Calculated properties

Crystal, System, Theory, Remark, Result
a-SiN:H with 20 at.% H (Si₄₄N₆₂H₂₆ model), "one CH4 molecule, at rest in the deepest energy well of a single cell, centered 3.08 Å from the closest atom of the undisturbed matrix, with a closest H–H contact of 2.53 Å", r²SCAN+rVV10, the glass is a bond-switching model, 7th highest harmonic normal-mode frequency of the gas species with the glass network fixed 1310 cm-1; 8th highest harmonic normal-mode frequency of the gas species with the glass network fixed 1300 cm-1; 9th highest harmonic normal-mode frequency of the gas species with the glass network fixed 1300 cm-1; 10th highest harmonic normal-mode frequency of the gas species with the glass network fixed 160 cm-1; 11th highest harmonic normal-mode frequency of the gas species with the glass network fixed 120 cm-1; 12th highest harmonic normal-mode frequency of the gas species with the glass network fixed 110 cm-1
amorphous SiOCN with 11% H (modelled as Si40O40N18C10H14), "one CH4 molecule, at one cell's bottleneck, in a ring of 8 Si, 1 C, 2 N and 5 O atoms, centred 2.04 Å from the nearest atom of the undisturbed glass, closest contact H to H 1.89 Å, at the transition state", r²SCAN+rVV10, the glass is a bond-switching model, 13th highest harmonic normal-mode frequency of the gas species with the glass network fixed 270 cm-1; 14th highest harmonic normal-mode frequency of the gas species with the glass network fixed 240 cm-1
"a-SiO₂ (normal density, bond-switching model)", "one H2 molecule, static geometry at the minimum-energy site of one simulation cell, centre 2.81 Å from the closest atom of the guest-free glass, closest contact H···O = 2.57 Å", r²SCAN+rVV10, the glass is a bond-switching model, "harmonic vibrational frequency of the guest's highest mode with the glass atoms frozen 4350 cm-1; 2nd highest guest harmonic frequency in the frozen-host approximation 380 cm-1; guest harm. vib. freq. (3rd highest, glass fixed) 330 cm-1; 4th highest harmonic normal-mode frequency of the gas species with the glass network fixed 270 cm-1; 5th highest harmonic normal-mode frequency of the gas species with the glass network fixed 220 cm-1; 6th highest harmonic normal-mode frequency of the gas species with the glass network fixed 150 cm-1"
borophosphosilicate glass (BPSG) with 3 B and 2 P atoms per 14 Si atoms (Si₂₈B₆P₄O₇₅ cell), "one HCl molecule, static geometry at the minimum-energy site of one simulation cell, centre 2.67 Å from the closest atom of the guest-free glass, closest contact H···O = 1.48 Å", r²SCAN+rVV10, "the glass is a bond-switching model; for the intact gas, which may also react with the glass", "harmonic vibrational frequency of the guest's highest mode with the glass atoms frozen 1740 cm-1; 2nd highest guest harmonic frequency in the frozen-host approximation 880 cm-1; guest harm. vib. freq. (3rd highest, glass fixed) 730 cm-1; 4th highest harmonic normal-mode frequency of the gas species with the glass network fixed 200 cm-1; 5th highest harmonic normal-mode frequency of the gas species with the glass network fixed 90 cm-1; 6th highest harmonic normal-mode frequency of the gas species with the glass network fixed 70 cm-1"
amorphous SiO2 with one OH group to six Si (modelled as Si36O75H6), "one He atom, at one cell's lowest site, centred 2.98 Å from the nearest atom of the undisturbed glass, closest contact He to O 2.98 Å, at rest", r²SCAN+rVV10, the glass is a bond-switching model, harmonic vibrational frequency of the guest's highest mode with the glass atoms frozen 110 cm-1; 2nd highest guest harmonic frequency in the frozen-host approximation 60 cm-1
Si₃₆F₈O₆₈ model of FSG (SiOF) containing 7 atom % F, "one N2 molecule, static geometry at the minimum-energy site of one simulation cell, centre 3.04 Å from the closest atom of the guest-free glass, closest contact N···F = 3.05 Å", r²SCAN+rVV10, the glass is a bond-switching model, "harmonic vibrational frequency of the guest's highest mode with the glass atoms frozen 2490 cm-1; 2nd highest guest harmonic frequency in the frozen-host approximation 110 cm-1; guest harm. vib. freq. (3rd highest, glass fixed) 100 cm-1; 4th highest harmonic normal-mode frequency of the gas species with the glass network fixed 70 cm-1; 5th highest harmonic normal-mode frequency of the gas species with the glass network fixed 30 cm-1"
phosphosilicate glass with one P to eight Si (modelled as Si32P4O74), "one CH4 molecule, at one cell's bottleneck, in a ring of 9 Si, 1 P and 10 O atoms, centred 2.12 Å from the nearest atom of the undisturbed glass, closest contact H to O 2.07 Å, at the transition state", r²SCAN+rVV10, the glass is a bond-switching model, 7th highest harmonic normal-mode frequency of the gas species with the glass network fixed 1380 cm-1; 8th highest harmonic normal-mode frequency of the gas species with the glass network fixed 1350 cm-1; 9th highest harmonic normal-mode frequency of the gas species with the glass network fixed 1330 cm-1; 10th highest harmonic normal-mode frequency of the gas species with the glass network fixed 510 cm-1; 11th highest harmonic normal-mode frequency of the gas species with the glass network fixed 440 cm-1; 12th highest harmonic normal-mode frequency of the gas species with the glass network fixed 410 cm-1
Si₂₇C₁₈O₄₅H₅₄ model of porous organosilicate glass (SiCOH) with two methyls for every three silicon atoms, "one CH4 molecule, saddle point at a single cell's diffusion bottleneck, whose center is 2.39 Å from the closest atom of the guest-free glass, closest contact d(H–O) = 2.29 Å", r²SCAN+rVV10, "the glass is a bond-switching model; a lower path may be missing; the top is approximate, as no saddle converged", 13th highest harmonic normal-mode frequency of the gas species with the glass network fixed 90 cm-1